Simulation summary

Ge$_{8}$Te$_{7}$Se (R3m), calculated at 300 K | r²SCAN+rVV10 | median free path ℓ of the phonons that carry heat 16 nm | median group velocity of heat-carrying phonons 1.6 km s⁻¹ | median heat-carrier lifetime 9.0 ps
AlScCu$_{2}$O$_{4}$ (P$\bar{3}$m1), calculated at 600 K | r2SCAN | median free path ℓ of the phonons that carry heat 15 nm | median group velocity of heat-carrying phonons 4.2 km s⁻¹ | median heat-carrier lifetime 3.5 ps
Eu3GaO6 (Cmc21), at 600 K | r2SCAN | median free path ℓ of the phonons that carry heat 32 nm | median group velocity of heat-carrying phonons 2.7 km s⁻¹ | median heat-carrier lifetime 8.9 ps
Bi$_{2}$TmO$_{4}$Cl (P4/mmm), calculated at 300 K | r2SCAN | median free path ℓ of the phonons that carry heat 25 nm | median group velocity of heat-carrying phonons 2.2 km s⁻¹ | median heat-carrier lifetime 11 ps
ZnYCsTe$_{3}$ (Cmcm), calculated at 300 K | r²SCAN+rVV10 | median free path ℓ of the phonons that carry heat 12 nm | median group velocity of heat-carrying phonons 1.4 km s⁻¹ | median heat-carrier lifetime 9.5 ps
corundum-type In2O3 (R-3c), at 600 K | r2SCAN | median free path ℓ of the phonons that carry heat 44 nm | median group velocity of heat-carrying phonons 3.0 km s⁻¹ | median heat-carrier lifetime 12 ps
ZnV2O6 (P-1), at 300 K | r2SCAN | median free path ℓ of the phonons that carry heat 19 nm | median group velocity of heat-carrying phonons 3.2 km s⁻¹ | median heat-carrier lifetime 5.5 ps
OsO$_{3}$F$_{2}$ (P2$_{1}$/c), calculated at 300 K | r²SCAN+rVV10 | median free path ℓ of the phonons that carry heat 9.2 nm | median group velocity of heat-carrying phonons 1.5 km s⁻¹ | median heat-carrier lifetime 6.2 ps
calcium ferrite-type Al$_{2}$CaO$_{4}$, calculated at 300 K | r2SCAN | median free path ℓ of the phonons that carry heat 20 nm | median group velocity of heat-carrying phonons 5.0 km s⁻¹ | median heat-carrier lifetime 3.8 ps
stannite-type SnCdCu$_{2}$Te$_{4}$, calculated at 300 K | r²SCAN+rVV10 | median free path ℓ of the phonons that carry heat 100 nm | median group velocity of heat-carrying phonons 1.8 km s⁻¹ | median heat-carrier lifetime 55 ps
AlGeS (R$\bar{3}$m), calculated at 300 K | r²SCAN+rVV10 | median free path ℓ of the phonons that carry heat 86 nm | median group velocity of heat-carrying phonons 2.9 km s⁻¹ | median heat-carrier lifetime 32 ps
Cs2I6O18Ti (R-3), at 300 K | r2SCAN | median free path ℓ of the phonons that carry heat 13 nm | median group velocity of heat-carrying phonons 1.8 km s⁻¹ | median heat-carrier lifetime 7.2 ps
Ca$_{3}$As$_{2}$P (P$\bar{6}$2m), calculated at 600 K | r²SCAN+rVV10 | median free path ℓ of the phonons that carry heat 20 nm | median group velocity of heat-carrying phonons 3.0 km s⁻¹ | median heat-carrier lifetime 6.2 ps
HfZn$_{2}$O$_{4}$ (C2/m), calculated at 300 K | r2SCAN | median free path ℓ of the phonons that carry heat 74 nm | median group velocity of heat-carrying phonons 2.7 km s⁻¹ | median heat-carrier lifetime 25 ps
PtK$_{4}$As$_{2}$ (R$\bar{3}$m), calculated at 300 K | r²SCAN+rVV10 | median free path ℓ of the phonons that carry heat 16 nm | median group velocity of heat-carrying phonons 1.6 km s⁻¹ | median heat-carrier lifetime 8.7 ps
stannite-type SnMnCu$_{2}$Se$_{4}$, calculated at 300 K | r2SCAN | median free path ℓ of the phonons that carry heat 150 nm | median group velocity of heat-carrying phonons 2.1 km s⁻¹ | median heat-carrier lifetime 69 ps